As measured, PtMn3 (Pm-3m) has a bulk modulus of 111 GPa. PtMn₃ [Pm3̄n] was studied in PET-OMat-S (machine-learned potential) (remark: not the ground state), where its compression modulus equals 336 GPa.
Sc₆O [P3̄1m] was studied in MACE-MPA-0 (machine-learned potential), where its formation enthalpy equals -0.88 eV atom⁻¹.
ordered Hf₀.₅Ti₁.₅N [P4mm] was studied in PET-MAD-S 1.6 (machine-learned potential), where its mean atomic volume equals 12.9 Å3/atom.
AlRhCa₂O₆ [C2/m] was studied in r2SCAN meta-GGA, where its mean atomic volume equals 10.7 Å3/atom.
V₂WCN₂ [Fmmm] (in the CrV₂CN₂ lattice) was studied in DFT-LDA, where its calculated VBM–CBM gap equals 0.00 eV.
Ag₃Ir₄W [I4/mmm] was studied in optB88-vdW (remark: doubtful: it includes the strain energy of another functional's geometry), where its formation enthalpy equals 0.30 eV atom⁻¹.
GaMo [Pm3̄m] was studied in r2SCAN meta-GGA, where its formation enthalpy equals 0.19 eV atom⁻¹.
C₁₂H₁₂Cl₄N₂Pd [P1̄] was studied in rVV10, where its effective mass of electrons equals 1.02 m0.
Within DFT-LDA, InPt₂Pu₂ [P4/mbm] (remark: not the ground state) is found to have a density of states within about 0.2 eV of the Fermi energy of 3.146 states/eV per atom, a spin polarisation near the Fermi level of 82.92 % and a maximum site-projected spin moment of 4.586 Bohr magnetons.
Within SevenNet-0 (machine-learned potential), Ti4NbCo5 [P4/mmm] (remark: without LO-TO splitting) is found to have a top zone-centre optical mode of 207 1/cm.
Te₂O₃F₂ [P1̄] (uniaxial strain ∥ [100]: +1.2%) was studied in r2SCAN+D3(BJ), where its maximum first-shell bond length around tellurium equals 2.461 angstrom and its strain averaged over the two transverse directions equals -0.306 %.
ordered NiS₀.₅Se₀.₅ [I4̄m2] was studied in SCAN (remark: doubtful: it includes the strain energy of another functional's geometry), where its formation enthalpy equals -0.32 eV atom⁻¹.